Compound & System & Theory & Remark & Minimum log10 ratio of the uptake rate on Cu(110) to that on SiOCH at 150 °C & Upper bound for the uptake rate on Cu(110) relative to that on SiOCH, as log10, at 150 °C \\
\hline
bare Cu(110) versus methylated amorphous SiO2 (a model of SiOCH), with 2.8 Si-CH3 and 1.4 OH per nm² & initial uptake of bis(ethylcyclopentadienyl)ruthenium with no inhibitor, precursor at 10 Pa & transition-state theory on rev-vdW-DF2//r2SCAN+rVV10 (no better than guessing on published processes) & this method missed its lab check on sticking probabilities; first steps on ideal surfaces, not a film's selectivity; one patch of a glass that a learned potential made; the limits are for a further step that takes 1 s or no time; the slab may have a lower form; this approach missed its lab check on selectivity; uptake on Cu(110) may be too high; uptake on SiOCH may be too high & 15.0 & 17.9 \\